Computed values

1. KMnTe2 (space group I-4m2), (100) surface, 10.7 Å film: hybrid DFT (HSE06) work function φ 4.00 eV
2. trigonal intermetallic IrCo3Ni2 (space group P3m1), (11-20) surface plane, 6.4 Å film: HISS work function φ 4.23 eV
3. monoclinic intermetallic Au3In2Bi2 (space group C2/m), (110) surface plane, 4.1 Å film: optB88-vdW (remark: doubtful: the cells may differ in a second way, such as a distortion that only some of them made, so their differences needn't come from the stated change) work function φ 4.33 eV
4. cubic intermetallic CrIrAl2 (space group Fm-3m), (110) surface plane, 6.4 Å film: DFT (r2SCAN) work function φ 4.87 eV
5. tetragonal SrIrBN (space group P4/nmm), (100) surface plane, 13.1 Å film: optB88-vdW work function φ 3.25 eV
6. In2SSeTe, two-dimensional crystal: DFT-PBEsol (remark: doubtful) work function φ 4.82 eV
7. cubic PoSe3 (space group Im-3m), (001) surface plane, 17.6 Å film: HSE12s (remark: doubtful) work function φ 5.53 eV
8. trigonal CrMoCN (space group P3m1), (11-20) surface plane, 5.6 Å film: DFT-PBEsol work function φ 4.26 eV
9. hexagonal TiCoGe (titanium cobalt germanide) (space group P63mc), (10-10) surface plane, 13.7 Å film: DFT (LDA) work function φ 4.67 eV
10. tetragonal BaAgGaGe2 (barium silver gallium germanide) (space group I-4m2), (100) surface plane, 9.2 Å film: optB86b-vdW work function φ 3.53 eV
11. orthorhombic Rh2ZnB (rhodium zinc boride) (space group Cmcm), (110) surface plane, 13.9 Å film: optPBE-vdW work function φ 4.51 eV
12. tetragonal intermetallic Sc4ZrAg (space group P4/mmm), (101) surface plane, 9.3 Å film: SG4 work function φ 3.20 eV
13. TiGaAl (space group I41/amd), (001) surface, 6.0 Å film: DFT (LDA) work function φ 4.46 eV
14. tetragonal BaPd2InGe (barium palladium indium germanide) (space group P4/nmm), (100) surface plane, 6.7 Å film: r2SCAN+D3(BJ)-ATM work function φ 3.38 eV
15. monoclinic intermetallic Pd5Sn (space group C2/m), (110) surface plane, 10.8 Å film: HSE12 work function φ 4.79 eV
16. TaTi2Si3 (space group P2/m), (100) surface, 5.6 Å film: TM work function φ 3.59 eV
17. intermetallic Cr4Al, (110) surface slab, about 9 Å thick ({310} on the underlying cubic axes), with Mo for the outermost Cr: SOGGA work function φ 3.64 eV
18. hexagonal Yb3AuIn3Ge2 (ytterbium gold indium germanide) (space group P-62m), (10-10) surface plane, 18.9 Å film: hybrid DFT (HSE06) work function φ 3.30 eV
19. monoclinic Ge2SnTe4 (space group C2/m), (110) surface plane, 15.5 Å film: DFT (r2SCAN) work function φ 4.91 eV
20. orthorhombic Hf3NiGe2 (hafnium nickel germanide) (space group Pnma), (001) surface plane, 10.2 Å film: hybrid DFT (HSE06) work function φ 4.26 eV
21. monoclinic NbSnS2Se2 (space group C2/m), two-dimensional crystal, 2 layers: DFT (r2SCAN) work function φ 5.59 eV
22. rhombohedral intermetallic Mg4Au2In (space group R-3m), (10-11) surface plane, 11.9 Å film: hybrid DFT (HSE06) work function φ 3.71 eV
23. trigonal CaScCu2Ge2 (calcium scandium copper germanide) (space group P-3m1), (11-20) surface plane, 4.2 Å film: DFT (LDA) work function φ 3.98 eV
24. TaMoS2Se2, two-dimensional crystal: DFT-PBEsol (remark: doubtful) work function φ 5.83 eV